Simulation summary

DFT-HSE06 gives lithium manganese titanium selenide (Li2MnTiSe4) (P2/m, No. 10) a calculated band gap of 0.00 eV.
DFT-r2SCAN gives yttrium germanide (YGe2) (Cmmm, No. 65) a CIELAB lightness of 80, a CIELAB a* of 2, a b* value of 5 and a CIE 1976 a,b chroma of 5.
r2SCAN+rVV10 gives C9H13Cl2NO2 (P21, No. 4) a number of electrons in occupied 2p states per N atom of 3.3, an occupied N 2p band center relative to the valence band maximum of -4.53 eV, a number of electrons in occupied 3p states per Cl atom of 5.0 and an occupied Cl 3p band center relative to the valence band maximum of -2.81 eV.
DFT-r2SCAN gives La4CoNi3 (Pmm2) a number of electrons in occupied 5d states per La atom of 2.4, a mean energy of the filled lanthanum 5d states measured from the Fermi level of -1.93 eV, a number of electrons in occupied 4f states per La atom of 0.2, a mean energy of the filled lanthanum 4f states measured from the Fermi level of -1.46 eV, a number of electrons in occupied 3d states per Co atom of 7.9 and a mean energy of the filled cobalt 3d states measured from the Fermi level of -1.67 eV.